Formula	Symmetry	Method	Result
Hf2S	P63/mmc	DFT-r2SCAN	unscreened plasma energy of free electrons 2.99 eV; lowest plasmon 19.73 eV; sunlight absorbed by an opaque piece 53 %; daylight through a 10 nm film 25 %; width of hyperbolic range 0.00 eV; mean interband ε2 from 800 to 2500 nm 14
HgP$_2$H$_4$	Cc, no. 9	r²SCAN shifted to the HSE06 gap	refractive index at 589 nm (nearly perpendicular to the ab plane) 2.09; refractive index at 589 nm (along b) 2.11; refractive index at 589 nm (at 6° from a) 2.36
Ru$_4$MgSc$_3$	R-3m, no. 166	DFT-r2SCAN	width of hyperbolic range 0.00 eV; mean interband ε2 from 800 to 2500 nm 47
CrMg$_2$H$_6$	Fm-3m, no. 225	DFT-r2SCAN	net moment 0.22 μB/atom
RuRhCaO$_6$	P-31c, no. 163	DFT-r2SCAN	elastic constant (C11) 238 GPa; elastic constant (C12) 139 GPa; elastic constant (C13) 65.1 GPa; elastic constant (C33) 101 GPa; elastic constant (C44) 42.2 GPa; elastic constant (C15) 10.4 GPa
TlInC$_2$O$_6$	C2/c, no. 15	r²SCAN shifted to the HSE06 gap	refractive index at 589 nm (at 22° from c) 1.74; refractive index at 589 nm (along b) 1.87; refractive index at 589 nm (at 41° from a) 1.91
CaB$_2$O$_4$	P6$_3$, no. 173	DFT-HSE06	theoretical least direct gap 7.83 eV; theoretical band gap with spin-orbit coupling 7.83 eV
fresnoite-type V$_3$K$_2$O$_8$	-	r²SCAN+U shifted to the HSE06 gap	refractive index at 589 nm (across c) 1.97; refractive index at 589 nm (along c) 1.95
Ag2Mg2AsO6	C2/m	DFT-r2SCAN	site moments (Ag) 0.17 μB
NiCo$_5$Ti$_4$	P4/mmm, no. 123	DFT-r2SCAN	mean Bader basin volume (Ti) 9.7 Å³; mean Bader basin volume (Co) 15.4 Å³; mean Bader basin volume (Ni) 12.2 Å³
RhH	Fm-3m	DFT-r2SCAN	interband ε2 (0.5 eV) 43; interband ε2 (0.75 eV) 34; interband ε2 (1 eV) 29; interband ε2 (1.25 eV) 24; interband ε2 (1.5 eV) 22; interband ε2 (2 eV) 18
GaMo$_4$SiC$_2$	P-6m2, no. 187	DFT-r2SCAN	volume 13.1 Å³/atom